{"formula": "Cu3Ga5Ru", "sg": "I-4m2", "case": "at 20 GPa", "xc": "LDA", "theoretical Eg [eV]": 0.00}
{"formula": "Al3CuNi3", "sg": "R3m", "xc": "EAM (force field)", "remark": "doubtful: it relaxed to a cell whose proportions differ from the given one's by over 8%", "arithmetic mean of the Voigt and Reuss shear moduli [GPa]": 30.29, "E_Hill [GPa]": 79.14, "c11 [GPa]": 106.4, "c12 [GPa]": 43.82, "c13 [GPa]": 42.62, "c33 [GPa]": 148.9}
{"formula": "AlAu6Zr", "sg": "P4/mmm", "xc": "PBEsol", "average volume per atom [Å3/atom]": 17.3}
{"formula": "BaPb2Te3", "sg": "P-3m1", "case": "-1% biaxial strain in the (0001) plane", "xc": "PBEsol", "theoretical Eg [eV]": 1.16}
{"formula": "BrFNa", "sg": "I4/mmm", "case": "on the lattice of NaClF", "xc": "HSE06", "avg. NN distance rNN [Å]": 2.262, "mean distance between the Br site and its first-shell neighbors [Å]": 2.295}
{"formula": "AlV4", "sg": "Fmmm", "xc": "vdW-DF2", "remark": "doubtful: it includes the strain energy of another functional's geometry", "formation enthalpy [eV atom⁻¹]": -0.06}
{"formula": "CaGe2IrV", "sg": "I-4m2", "xc": "LDA", "formation enthalpy [eV atom⁻¹]": -0.54}
{"formula": "Co2Fe3MnNi2", "sg": "Amm2", "case": "at 15 GPa", "xc": "r2SCAN", "electronic DOS in a window of about ±0.2 eV centered on the Fermi energy [states/eV per atom]": 0.838, "spin polarisation near the Fermi level [%]": -51.70, "highest spin moment of any atom [μB]": 3.041}
{"formula": "LuGa2Al4P7", "sg": "Imm2", "xc": "r2SCAN", "harmonic average of the effective mass of holes over crystal directions [mₑ]": 0.528}
{"formula": "Cr5Mn", "sg": "Cmmm", "xc": "PBEsol", "spin polarisation near the Fermi level [%]": 11.72}
{"formula": "CoNi2Sn8", "sg": "P-1", "xc": "MACE-MPA-0 (machine-learned potential)", "bulk modulus B [GPa]": 72}
{"formula": "BiGdLaO2", "sg": "P4/mmm", "xc": "PBEsol", "electronic DOS in a window of about ±0.2 eV centered on the Fermi energy [states/eV per atom]": 0.148, "spin polarisation near the Fermi level [%]": -5.68, "highest spin moment of any atom [μB]": 6.763}
{"formula": "K3Rb3H4Cl2", "sg": "C2", "xc": "PBEsol+D3(BJ)", "remark": "doubtful", "harmonic average of the effective mass of holes over crystal directions [mₑ]": 2.461}
{"formula": "tetragonal CaTiO3", "sg": "I4/mcm", "case": "+1.5% uniaxial strain along [110], other dimensions held", "xc": "HSE06", "remark": "doubtful", "harmonic average of the effective mass of holes over crystal directions [mₑ]": 1.758}
{"formula": "Co2PdGeSi2", "sg": "P4/mmm", "xc": "PBEsol", "electronic DOS in a window of about ±0.2 eV centered on the Fermi energy [states/eV per atom]": 0.656, "spin polarisation near the Fermi level [%]": -35.57, "highest spin moment of any atom [μB]": 0.507}
{"formula": "PtSe4W", "sg": "R-3m", "xc": "rev-vdW-DF2", "average volume per atom [Å3/atom]": 21.9}
{"formula": "SiV2", "sg": "I4/mmm", "xc": "rSCAN", "formation enthalpy [eV atom⁻¹]": -0.46}
{"formula": "Mg2PbTe4Zn", "sg": "Pm", "case": "+1.5% uniaxial strain along [100], other dimensions held", "xc": "GW (G0W0@PBEsol)", "strong optical absorption onset E_onset at 10 μm⁻¹ [eV]": 2.549, "reflectance at 589 nm [%]": 26.80, "refractive index at a wavelength of 589 nm": 3.147, "Im(ñ) at 589 nm": 0.008, "refractive index at a wavelength of 193 nm": 1.704, "Im(ñ) at 193 nm": 2.139}
{"formula": "F6Fr2Pt", "sg": "Fm-3m", "xc": "PET-MAD-S 1.6 (machine-learned potential)", "lowest q = 0 optical phonon frequency ν_opt (minus sign if imaginary) [cm^-1]": 53.60}
{"formula": "FeIn3Zr2", "sg": "P63/mmc", "xc": "PBEsol", "remark": "not the ground state", "c13 [GPa]": 65.47, "c33 [GPa]": 192.7, "c44 [GPa]": 64.20, "ν (Hill average)": 0.261, "speed of sound (longitudinal, polycrystalline) [km/s]": 4.752, "transverse sound velocity vt of the polycrystalline aggregate [km/s]": 2.702}
{"formula": "Ag4Hg", "sg": "Immm", "xc": "optB86b-vdW", "remark": "doubtful: it includes the strain energy of another functional's geometry", "formation enthalpy [eV atom⁻¹]": 0.02}
{"formula": "CaMgO4", "sg": "P-1", "case": "P-1 order with 58% unlike pairs", "xc": "HSE06", "theoretical Eg [eV]": 5.67}
{"formula": "Cu2HgO4Si", "sg": "Pmn21", "case": "-0.75% uniaxial strain along [010]", "xc": "r2SCAN", "lattice parameter a [Å]": 6.508, "length of lattice vector b [Å]": 5.135, "unit-cell parameter c [Å]": 5.727, "ρ_calc [g/cm3]": 7.283, "avg. NN distance rNN [Å]": 1.805, "distance from copper to the closest atom in its first coordination shell [Å]": 1.966}
{"formula": "Mo4Nb2W", "sg": "Fmm2", "case": "at 4 GPa", "xc": "r2SCAN", "average volume per atom [Å3/atom]": 16.0}